At the rev-vdW-DF2 level, the reaction cyclo[CH2CH2CH2CH2CH]* → cyclo[CH2CH2CH2CHCH]* + H* on Rh(211) shows a C–H distance in the transition state, breaking bond of 1.43 Å, a ν_imag of the transition state (magnitude, slab frozen) of 679 cm^-1, a net Bader charge of the adsorbate at the transition state of -0.06 e and a zero-point vibrational energy correction to the forward reaction barrier of -0.09 eV.

According to harmonic transition-state theory on optB88-vdW//rev-vdW-DF2, the reaction Ru(EtCp)(dmpd)* + O* → Ru(cyclo[C(CHCH3)CHCHCHCH])(dmpd)* + OH* on Ru(0001) (dmpd: 2,4-dimethylpentadienyl) (remark: the same calculation in rev-vdW-DF2 missed its lab check on barriers; an adsorbed state has a lower form, perhaps behind a barrier; no saddle, and the path may rise further) has a log₁₀(k_1/s⁻¹), forward step, per site with θ = 1 for each adsorbed reactant, T = 200 °C of -1.5, a log₁₀(k_1/s⁻¹), forward step, per site with θ = 1 for each adsorbed reactant, T = 300 °C of 0.9 and a log₁₀(k_1/s⁻¹), forward step, per site with θ = 1 for each adsorbed reactant, T = 400 °C of 2.7.

At the r2SCAN+rVV10 level, PH3 adsorbed on Ge(100)-(2×1), with one H on each dimer atom (1.28 nm² cell) shows a closest P···H contact, P of the molecule to H of the surface of 2.92 Å.

At the r2SCAN+rVV10 level, the reaction BCl3 → BCl2* + Cl* (dissociative adsorption) on Ir(111) clean surface (periodic surface cell, 1.02 nm²) (remark: not checked against measurements) shows a pre-reaction adsorption energy, negative when bound of -1.37 eV, a reaction energy ΔE, separated reactants → product of -1.71 eV and a ΔE_rxn from the separated reactants to the product, at the most favourable site found of -1.92 eV.

According to PBEsol, the band of the Si-N stretch of N bonded to two C and Si (mixed with the motion of the slab's own bonds; one mode per cell) at the reacting site after the step Hf(NEtMe)4 → Hf(NEtMe)3* + NEtMe* on bare Si(100), with buckled dimers (p(2×2)) (1.2 nm² cell) (remark: not checked against measurements; the product may have lower forms; rough, from few k-points) has an integrated IR absorption intensity per cell, summed over both in-plane polarisations of 15 km/mol.

According to transition-state theory on rev-vdW-DF2//r2SCAN+rVV10, the reaction O-H* + Hf(NMe2)4 → O-Hf(NMe2)3* + HNMe2 (with further changes of bonds; Hf(NMe2)4 = tetrakis(dimethylamido)hafnium) on amorphous WO3 slab with a surface OH density of 4.1 per nm², modeling the native oxide on tungsten (A = 1.46 nm², P = 10 Pa) (remark: this method missed its lab check on sticking probabilities; an upper limit; from a constrained structure, not a true saddle; one patch of a glass that a learned potential made; with estimated vibrations) has a log10 of the surface reaction rate constant relative to the adsorbed state, k in s⁻¹, T = 250 °C of 5.6.

At the r2SCAN level, a Fe-on-Si substitution in α-quartz SiO2 (total magnetic moment 3 μB for q = +1 and 4 μB for q = 0) (remark: this method missed its lab check) shows an ε(+1/0) − E_v of 0.38 eV and an E_c − ε(+1/0) of 6.23 eV.

According to r2SCAN, an O atom (bonded to 4 In; 2.81 Å from the defect) at an O vacancy (charge +2; the missing O was bonded to 3 In and 1 Zn; nearest metals In at 2.4 Å, In at 2.5 Å, In at 2.6 Å, Zn at 2.8 Å and In at 3.5 Å) in a-In–Ga–Zn–O with cation ratio In:Ga:Zn = 3:1:2 (remark: not checked against measurements; a learned potential made the glass; without the cell's charged background, about 0.2 eV higher per unit of positive charge; with the core hole its sign may differ) has an initial-state oxygen 1s core-electron binding energy minus its mean value in the film without defects of 0.04 eV and an O 1s binding energy shift in the initial-state approximation, relative to the same atom without the defect of 0.29 eV.

According to B2GP-PLYP-D3(BJ)//ωB97X-D3(BJ), gaseous Al(NMe2) (name: (dimethylamido)aluminium) has an ionization energy without geometry relaxation of 8.13 eV.

According to r2SCAN+rVV10, a C atom (bonded to O and 2 C, and to O of the surface) of intact adsorbed hexafluoroacetylacetone (enol) on hydroxylated m-ZrO2(-111) slab with 4.5 bridge-bonded OH per nm² of surface (surface coverage 0.75 nm⁻²) (remark: at best metastable, as a reacted form is lower; a bond of the surface opens) has a bond distance R(C–O) of 1.36 Å, a minimum bond distance r_min(C–C) of 1.50 Å, a maximum C–C bond length of 1.55 Å, a C–O(surf) bond length of 1.47 Å and a vertical distance above the highest heavy atom of the adsorbate-free surface of 1.3 Å.

At the HSE06 level, Zr5RuSb3 (P6_3/mcm) (r2SCAN-optimized geometry) shows an average carrier speed at the Fermi level of 3.00 ×10⁵ m/s.

According to HSE06 on r2SCAN+rVV10 geometries, antipolar Pbca-Hf0.5Zr0.5O2 with 3.12% of the host cations replaced by calcium and 1.56% of the oxygen sites left vacant to compensate (in-plane lattice fixed to the polar phase's (111) plane at -2% biaxial strain, most stable orientation of this phase, one Zr16Hf15CaO63 special quasirandom structure) (remark: not checked against measurements) has a highest occupied electronic level measured from that of the polar Pca2_1 film, with energies lined up at the anions of -0.14 eV and a conduction band edge relative to that of the polar Pca21 film, with levels aligned at the anions of 0.16 eV.

According to r2SCAN with semicore states, an O atom (bonded to 3 In and 1 Zn at 2.12 to 2.23 Å) in a-In–Ga–Zn–O with cation ratio In:Ga:Zn = 3:1:1 (pristine, quenched model 1) (remark: such values missed their lab check; a learned potential made the glass) has an oxygen-17 quadrupolar coupling C_Q of -2.04 MHz.

At the r2SCAN+rVV10 level, the reaction H2O(g) → O(surface) + H2(g) on initially unpassivated copper (110) surface with oxygen adsorbed to an areal density of 11.2 atoms/nm² (0.72 nm^2 surface supercell) (remark: this method missed its lab check; a rebuilt layer, which a real surface needn't reach; r2SCAN+rVV10's magnetism here may be an artefact) shows a mean energy of reaction for building up this coverage from zero of 0.62 eV.

At the LDA level, a (110)-oriented SrTiO3/SrZrO3 perovskite superlattice (1:1 cation-layer sequence, relaxed to zero stress, P21, a_pc ≤ b_pc) (remark: not checked against measurements; the cell is polar, so this may be a frozen ferroelectric's response; omits the quantum motion that keeps real SrTiO3 non-polar) shows a point-charge polarization with formal ionic charges of 15.0 μC/cm².

According to LAK + a Boltzmann-Landauer line model, a polycrystalline CsCl-prototype IrAl wire with a 0.5-nm nonconductive liner (depth-to-width ratio 2, at 295 K, specularity p = 0, grain length equal to conductor width) (remark: not checked against measurements; some of the line model's inputs missed their lab checks; the grain boundaries' resistance may not be converged) has a resistance per unit length for a 8 nm wide trench of 16500 Ω/μm, a resistance per unit length for a 10 nm wide trench of 8030 Ω/μm, a resistance per unit length for a 15 nm wide trench of 2250 Ω/μm, a resistance per unit length for a 20 nm wide trench of 931 Ω/μm and a resistance per unit length for a 50 nm wide trench of 60.9 Ω/μm.

According to PBE0-D3(BJ)//ωB97X-D3(BJ), the gas-phase dissociative electron attachment e⁻ + Pt(MeCp)Me → Pt(MeCp)⁻ (rearranged) + CH3 (remark: not checked against measurements; a ground state's spin is unsure) has a thermochemical reaction threshold ΔE(0 K) of 1.39 eV.

At the rev-vdW-DF2 level, the band of the bend of OH bonded to two Al (the highest in wavenumber of 4 such; one mode per cell) at the reacting site after the step O-H* + O-HfCl3* → (O)2HfCl2* + HCl (earlier: HfCl4 binds at O-H and loses Cl as HCl) on surface-hydroxylated α-Al2O3(0001) with bridge-bonded OH at an areal density of 15.3 nm⁻² (supercell cross-section 1.4 nm²) (remark: such values missed their lab check in r2SCAN+rVV10; the product may have lower forms) shows a harmonic vibrational frequency of 1034 cm^-1.

At the harmonic transition-state theory on optB88-vdW//rev-vdW-DF2 level, the reaction CuI* + Al* → AlI* + Cu* on Al-terminated θ-CuAl2(001) (remark: the same calculation in rev-vdW-DF2 missed its lab check on barriers; the surface itself rearranges; the saddle is only one stage's, and another may be higher; DFT didn't follow the whole path) shows a log10 of the reverse rate constant in s⁻¹ at 300 °C, per site at unit coverages of 13.1.

At the B2GP-PLYP-D3(BJ)//ωB97X-D3(BJ) level, the gas-phase ion-pair dissociation e⁻ + SiHCl → SiH⁺ + Cl⁻ + e⁻ (remark: not checked against measurements) shows a thermochemical reaction threshold ΔE(0 K) of 8.71 eV.

At the rev-vdW-DF2 level, PtAl2(310) (Fm-3m) (remark: not checked against measurements) shows a work function φ of 4.44 eV.

According to a collision-limit estimate on CCSD(T)//PBE0-D3(BJ), the gas-phase reaction GeCl3(SMe) → GeCl3 + SMe (remark: not checked against measurements) has an upper-bound log10 k(p→∞) at 200 °C, with k in s⁻¹ of -14.7, an upper-bound log10 k(p→∞) at 300 °C, with k in s⁻¹ of -8.9 and an upper-bound log10 k(p→∞) at 400 °C, with k in s⁻¹ of -4.8.

At the PBEsol level, interfacial In in the Cu(111)/N-TiN(111) coincidence interface (N-terminated TiN) (1 solute per 0.66 nm², 4:3 surface unit cell match, twist angle 30°, TiN strain -2.4% and -2.4%) (remark: the same calculation in r2SCAN missed its lab check; an idealized interface, with no sites tried inside the TiN) shows a solute-induced change in the work of separation per solute atom in the Rice-Wang model, solute on the Cu side after fracture (negative = embrittling) of -1.16 eV.

According to LAK on r2SCAN geometries, an In atom (neighbours O at 2.07, 2.10, 2.11, 2.16, 2.20 and 2.48 Å; nearest metal Ga at 3.00 Å; 4.68 Å from the defect) at interstitial H (charge 0; as H on metal; nearest metals Zn at 1.8 Å, In at 2.4 Å, Zn at 2.5 Å, In at 2.9 Å and Ga at 3.2 Å) in a-InGaZnO4 (low density, 5.53 g/cc) (remark: a learned potential made the glass; this form is never the stable one in HSE06) has an atomic s spin population ρ_s in the PAW sphere of 0.001 electrons, an on-site p spin magnetisation within the PAW radius of 0.004 electrons and a d spin density integrated over the atom's PAW sphere of 0.002 electrons.

At the r2SCAN+rVV10 level, wurtzite AlN containing 33.3 at.% lutetium relative to total cations ((0001) film, equibiaxial strain +3%, one SQS realization, cell contents Al32Lu16N48) (remark: not checked against measurements) shows a stiffened longitudinal acoustic velocity along c of 6.46 km/s.

At the HSE06 ΔSCF on r2SCAN geometries level, a Ga atom (with a share of the trapped electrons; neighbours O at 1.87, 1.89 and 1.93 Å; nearest metal In at 2.69 Å; 4.56 Å from the defect) at interstitial H (charge -1; as a hydroxyl; nearest metals Ga at 2.5 Å, In at 2.6 Å, Ga at 2.6 Å, In at 2.8 Å and Ga at 2.9 Å) in amorphous oxide of In and Ga in the atomic ratio 1:2 (remark: not checked against measurements; a learned potential made the glass; metals trap two of the electrons, and in HSE06 such forms are almost never as stable as charge +1; includes a lasting rearrangement of the glass; without the cell's charged background, about 0.2 eV higher per unit of positive charge) shows a Ga 2p core-level binding energy shift relative to the Ga average in the defect-free film of -0.27 eV.

According to r2SCAN+rVV10 on rev-vdW-DF2 geometries, an ordered monolayer of the amine C18H39N (R-NH2 → RNH2*, R = octadecyl) on bare Mo(110) surface (4.77 molecules/nm², 1 per cell) (remark: not checked against measurements) has a monolayer formation energy per molecule from the uncoated substrate and the vapor (negative values favorable) of -2.55 eV and a bare-surface work function Φ_0 of 4.76 eV.

At the r2SCAN+rVV10//rev-vdW-DF2 level, MoO2Cl on β-Mo2N(001) with both Mo and N atoms in the terminating layer (remark: the same calculation in rev-vdW-DF2 missed its lab check) shows an adsorption energy (negative values indicate binding) of -5.79 eV and a formation energy taking Mo(s), HCl(g), H2O(g) and H2(g) as the reference states of -3.84 eV.

At the r2SCAN ΔSCF on r2SCAN+rVV10 geometries level, a C atom (in CH3; bonded to 3 H, and to 3 W of the surface) of reacted AlMe2(OiPr) (split into C4H10AlO (on W) and CH3 (on W)) on clean W(110) surface (surface coverage 0.88 nm⁻²) (remark: its lab check passed, but had no case like this; other products may be lower) shows a BE(C 1s) relative to the Fermi edge with single-line experimental calibration of 284.40 eV.

At the HSE06 level, a Cl interstitial defect in C40 MoSi2 shows a d_min(Cl–Si), q = +1 of 2.13 Å and a d_min(Cl–Si), q = -1 of 2.06 Å.

According to HSE06, ZrMoGe (Pnma) (r2SCAN-optimized geometry with lattice parameters b < a < c) has an average carrier speed at the Fermi level of 5.00 ×10⁵ m/s.

According to ωB97M-V//ωB97X-D3(BJ), an intermediate formed when H2 oxidatively adds to IrCl(CO)2 in the gas phase to afford IrH2Cl(CO)2 (2S+1 = 1, both reactant-side and product-side bonds present) (remark: not checked against measurements) has a H_rel (298 K, separated reactants as zero) of -47.5 kJ/mol.